crystal, space group, system, functional, remark, result
tetragonal CrMoFe8Rh2, P-4m2, -, PBEsol, doubtful, electronic density of states near the Fermi level (within about 0.4 eV) 0.982 states/eV per atom; near-EF spin polarization 10.73 %; largest atomic spin magnetic moment 2.242 μB; mixing energy relative to CrFe4Rh and MoFe4Rh in the F-43m structure 0.817 meV per atom
tetragonal Pt5Cu, P4/mmm, "neutral copper vacancy (V(Cu)), 24 atoms per supercell", PBEsol, -, electronic density of states near the Fermi level (within about 0.4 eV) 1.400 states/eV per atom
Zr3W3Al2C4, P-3m1, -, HSE06, -, electronic density of states near the Fermi level (within about 0.4 eV) 0.303 states/eV per atom
tetragonal LaRhSn5, P4/mmm, -, SOGGA, -, electronic density of states near the Fermi level (within about 0.4 eV) 0.502 states/eV per atom
Ru2CoCu2Al5, P4mm, -, r2SCAN+rVV10, -, electronic density of states near the Fermi level (within about 0.4 eV) 0.383 states/eV per atom; near-EF spin polarization 0.93 %; largest atomic spin magnetic moment 0.661 μB
rhombohedral Au5Sn, R32, "substitutional bismuth impurity at the tin site (Bi(Sn)), 1 out of 4", rev-vdW-DF2, -, electronic density of states near the Fermi level (within about 0.4 eV) 0.302 states/eV per atom
hexagonal LaPt6Ge3Si, P-6m2, "substitutional nickel impurity at the platinum site (Ni(Pt)) (11-fold site), 1 out of 18", BEEF-vdW, -, electronic density of states near the Fermi level (within about 0.4 eV) 0.451 states/eV per atom
CrCo2Ni9, P4/mmm, "W substituting for Cr, 1 in 4", r2SCAN, -, electronic density of states near the Fermi level (within about 0.4 eV) 1.060 states/eV per atom; near-EF spin polarization -46.68 %; total spin magnetic moment of the cell 42.32 μB; largest atomic spin magnetic moment 2.617 μB
hexagonal TaNbMo4P6, P-6m2, "substitutional antimony impurity at the phosphorus site (Sb(P)) (next to 3 Mo and 3 Ta), 1 out of 18", HSE06, -, electronic density of states near the Fermi level (within about 0.4 eV) 0.368 states/eV per atom
Hf2TeSe7, Pm, -, HSE06, -, electronic density of states near the Fermi level (within about 0.4 eV) 0.084 states/eV per atom; mixing energy relative to HfTe4 and HfSe4 in the P4/mcc structure 3.758 meV per atom
hexagonal Cu5In, P-62m, "substitutional cadmium impurity at the indium site (Cd(In)), 1 out of 6", SOGGA11, -, electronic density of states near the Fermi level (within about 0.4 eV) 0.273 states/eV per atom
hexagonal Zr2NiZn3, P6_3/mmc, -, BEEF-vdW, -, electronic density of states near the Fermi level (within about 0.4 eV) 0.909 states/eV per atom
monoclinic Ba2Ir2BSn2, C2/m, -, vdW-DF-C09, -, electronic density of states near the Fermi level (within about 0.4 eV) 0.418 states/eV per atom
monoclinic Pt2AuAg8, C2/m, -, optB88-vdW, -, electronic density of states near the Fermi level (within about 0.4 eV) 0.330 states/eV per atom
MnPd5As, P4/mmm, "Si substituting for As, 1 in 4", HSE06, -, electronic density of states near the Fermi level (within about 0.4 eV) 0.242 states/eV per atom; near-EF spin polarization 17.80 %; total spin magnetic moment of the cell 18.62 μB; largest atomic spin magnetic moment 4.529 μB
tetragonal MoCuAl2, P4/mmm, "neutral copper vacancy (V(Cu)), 32 atoms per supercell", HISS, -, electronic density of states near the Fermi level (within about 0.4 eV) 0.218 states/eV per atom; near-EF spin polarization 37.33 %; largest atomic spin magnetic moment 0.715 μB
YFe2Ga2C, P4/mmm, -, LDA, -, electronic density of states near the Fermi level (within about 0.4 eV) 0.706 states/eV per atom
Ba5Rh2Au, Fmmm, -, r2SCAN, -, electronic density of states near the Fermi level (within about 0.4 eV) 0.649 states/eV per atom
cubic Ir4Cu3O12, Im-3, -, r2SCAN+rVV10, -, electronic density of states near the Fermi level (within about 0.4 eV) 0.727 states/eV per atom
tetragonal Ti2Rh, I4/mmm, "substitutional tungsten impurity at the rhodium site (W(Rh)), 1 out of 9", r2SCAN+SOC, -, electronic density of states near the Fermi level (within about 0.4 eV) 0.802 states/eV per atom
VS2, R3m, -, rVV10, -, electronic density of states near the Fermi level (within about 0.4 eV) 0.454 states/eV per atom; near-EF spin polarization -40.35 %; Voigt–Reuss–Hill shear modulus 27.59 GPa; Hill Young's modulus EH 69.88 GPa; largest atomic spin magnetic moment 0.784 μB; ν_VRH 0.266
tetragonal TiAl3N4, I4/mmm, -, MN15-L, -, electronic density of states near the Fermi level (within about 0.4 eV) 0.240 states/eV per atom
hexagonal LaIr3Pt2, P6/mmm, "substitutional gold impurity at the platinum site (Au(Pt)), 1 out of 12", HSE06, -, electronic density of states near the Fermi level (within about 0.4 eV) 0.549 states/eV per atom
orthorhombic NiAg2Cu5, Pmmm, "substitutional lithium impurity at the copper site (Li(Cu)) (next to 2 Ag and 10 Cu), 1 out of 20", LDA, -, electronic density of states near the Fermi level (within about 0.4 eV) 0.454 states/eV per atom
Ni, -, "substitutional gallium impurity (Ga(Ni)), 1 out of 27", TM, -, electronic density of states near the Fermi level (within about 0.4 eV) 1.290 states/eV per atom; near-EF spin polarization -65.32 %; total spin magnetic moment of the cell 15.42 μB; largest atomic spin magnetic moment 0.681 μB
6R-TaSe2, R3m, "substitutional aluminum impurity at the tantalum site (Al(Ta)) (site 1 of 2), 1 out of 8", r2SCAN, "doubtful: the cells may differ in a second way, such as a distortion that only some of them made, so their differences needn't come from the stated change", electronic density of states near the Fermi level (within about 0.4 eV) 0.423 states/eV per atom
Mg3AuAg2, P-3m1, "neutral Ag vacancy (site 1 of 3), 36-atom cell", HISS, doubtful, electronic density of states near the Fermi level (within about 0.4 eV) 0.236 states/eV per atom
cubic TaFeCo4, F-43m, "substitutional niobium impurity at the tantalum site (Nb(Ta)), 1 out of 4", HSE12s, doubtful: the cell isn't fully relaxed, electronic density of states near the Fermi level (within about 0.4 eV) 0.421 states/eV per atom; near-EF spin polarization -25.86 %; total spin magnetic moment of the cell 39.16 μB; largest atomic spin magnetic moment 3.594 μB
orthorhombic SrPd2Sb, Pmmn, -, r2SCAN, -, electronic density of states near the Fermi level (within about 0.4 eV) 0.413 states/eV per atom
hexagonal Sc4InSnC2, P-6m2, "substitutional lanthanum impurity at the scandium site (La(Sc)) (site 1 of 2), 1 out of 16", PBEsol, -, electronic density of states near the Fermi level (within about 0.4 eV) 0.518 states/eV per atom
tetragonal RuCoNi2Al4, P4/mmm, "neutral nickel on the cobalt site (Ni(Co)), 32 atoms per supercell", PBEsol, -, electronic density of states near the Fermi level (within about 0.4 eV) 0.425 states/eV per atom; near-EF spin polarization -0.52 %; total spin magnetic moment of the cell 0.267 μB; largest atomic spin magnetic moment 0.097 μB
monoclinic Zr6B2CS3, C2/m, -, HSE06, -, electronic density of states near the Fermi level (within about 0.4 eV) 0.273 states/eV per atom